DFT results

According to PBEsol + Landauer transport, sulfur at a Σ13 (510)[001] symmetrical tilt grain boundary in body-centered cubic molybdenum (interstitial impurity, 3.95 impurity atoms per nm²) (remark: the same calculation in r2SCAN missed its lab check on pure metals' clean boundaries; may not be converged) has a ΔγGB (specific resistance change from the clean GB) of 0.379 fΩ m², a Sharvin-corrected specific resistance of 0.939 fΩ m², an average probability of electron reflection of 54.5 % and an areal Landauer conductance of 0.5798 ×10¹⁵ S/m².

At the ωB97M-V without VV10//ωB97X-D3(BJ) level, gaseous BiH3 (name: bismuth trihydride) shows a magnitude of the dipole moment of 1.07 D.

At the rev-vdW-DF2//r2SCAN+rVV10 level, acetylacetone (enol) adsorbed on TiN(111) ending in a complete oxygen layer at the would-be nitrogen sites, with every third O atom bonded to H (0.93 nm² supercell) (remark: not checked against measurements) shows a molecular E_ads, negative for exothermic adsorption of -0.96 eV.

According to r2SCAN+rVV10, a Ti atom (in ITi; bonded to I, and to 2 O and 2 Ru of the surface) of reacted TiI4 (split into ITi (on O and Ru) and 3 × I (on Ru)) on Ru(0001) with a quarter monolayer of atomic oxygen adsorbed at hcp hollows in a (2×2) arrangement (surface concentration Γ = 0.99 nm⁻²) (remark: other products may be lower) has an interatomic distance between bonded Ti and I atoms of 2.64 Å, a closest Ti–O contact distance to the surface of 1.72 Å, a largest Ti(adsorbate)–O(surface) bond distance of 1.84 Å, a closest Ti–Ru contact distance to the surface of 2.59 Å, a largest Ti(adsorbate)–Ru(surface) bond distance of 3.03 Å and a height h above the top non-H atom of the adsorbate-free slab of 1.1 Å.

At the LAK on r2SCAN geometries level, an O atom (bonded to 3 In and 1 Ga; 2.96 Å from the defect) at an O vacancy (charge +2; the missing O was bonded to 1 In and 2 Ga; nearest metals Ga at 2.0 Å, Ga at 2.1 Å, In at 2.2 Å, Ga at 3.2 Å and In at 3.2 Å) in amorphous indium gallium oxide with an atomic In:Ga ratio of 3:1 (remark: such values missed their lab check; a learned potential made the glass; the sign means little, as η is near 1) shows a C_Q(¹⁷O) of -2.33 MHz.

At the r2SCAN level, P42/nmc HfO₂ containing 3.12 cation% Si and non-compensating O vacancies on 3.12% of the O sublattice (fully relaxed Hf₃₁SiO₆₂ supercell, one special quasi-random structure) (remark: not checked against measurements; the tetragonal cell is distorted, and is tetragonal only on average; the cell is held, and may deform if free; the atoms moved further after the cell was relaxed, which leaves some stress) shows an orientationally averaged ε∞ of 4.97.

At the r2SCAN with HSE06 band edges level, Pb on Mg's site in MgO (Fm-3m) (in the growth that favours it most, with chemical potentials relative to the elements of 0 eV for Pb and -3.45 eV for Mg) (remark: an unsure finite-size correction; not checked against measurements) shows a formation energy at the VBM for charge state +2 of -1.90 eV.

According to ωB97X-D3(BJ), the transition state of the gas-phase abstraction WH2Cp2 + CH3 → WHCp2 + CH4 (on the S = 1/2 spin surface) has a length of the breaking W–H bond of 1.74 Å, a W–H Mayer BO (bond being broken) of 0.78, an incipient C–H bond distance of 1.90 Å and a Mayer bond order of the forming C-H bond of 0.12.